First-principles data

a free-standing (011) film of 8 cation layers cut from monoclinic (P21/c) HfO2, with 1 H2O taken up on each face per 37 Å² cell
functional: one-shot HSE06 on r2SCAN+rVV10 orbitals and geometries
remark: not checked against measurements
total energy referenced to the bulk monoclinic (P21/c) crystal and isolated H$_2$O molecules at T = 0 K: 189.8 meV per cation

free-standing (110) slab of polar orthorhombic (Pca21) Hf$_{0.5}$Zr$_{0.5}$O$_2$ with 8 cation layers, polarization along the c axis, alternating Hf/Zr layers, coverage of 1 H$_2$O per 37 Å² on each surface
functional: LDA on r2SCAN+rVV10 geometries
remark: not checked against measurements
total energy referenced to the bulk monoclinic (P21/c) crystal and isolated H$_2$O molecules at T = 0 K: 272.6 meV per cation
ΔE$_{bulk}$ of the parent phase relative to the m-phase (P21/c): 43.9 meV per cation

unsupported 8-cation-layer ZrO$_2$ (011) slab cleaved from the monoclinic P21/c phase, double-sided H$_2$O adsorption, 1 per side per 38 Å² cell
functional: r2SCAN+rVV10
remark: not checked against measurements
total energy referenced to the bulk monoclinic (P21/c) crystal and isolated H$_2$O molecules at T = 0 K: 256.3 meV per cation